DFT results

| Crystal | Symmetry | System | Method | Remark | γ_surf [J m⁻²] |
|---|---|---|---|---|---|
| Cl6PmTl3 | P21/c, No. 14 | (011) surface | r2SCAN+rVV10 | - | 0.22 |
| Cd15GaPTe31Zn16 | Cm, No. 8 | (010) surface | r2SCAN | - | 0.28 |
| Ba4Mn3O32P8Th | C2/m, No. 12 | (31-1) surface | r2SCAN+U | perhaps lowered by a distortion | 0.69 |
| Ta4Rh3 | P6/mmm | (0001) surface | r2SCAN | - | 2.45 |
| AcRhSi3 | C2/m | (310) surface | r2SCAN | - | 1.20 |
| C2Mo2O2W | R-3m, No. 166 | (10-14) surface | r2SCAN | - | 3.01 |
| Ir2NiO6 | P321, No. 150 | (02-21) surface | r2SCAN | - | 1.78 |
| In8CAs7HS31 | P1, No. 1 | (111) surface | r2SCAN+rVV10 | - | 0.38 |
| CdMgP2Sr | P21/m, No. 11 | (201) surface | r2SCAN | - | 0.57 |
| As2Be2Ca | I4/mmm, No. 139 | (102) surface | r2SCAN+rVV10 | - | 0.66 |
| Au3Ba10I17 | P21/m, No. 11 | (001) surface | r2SCAN+rVV10 | - | 0.34 |
| F4GeH12S12Zn7 | C2, No. 5 | (111) surface | r2SCAN | may be polar | 0.25 |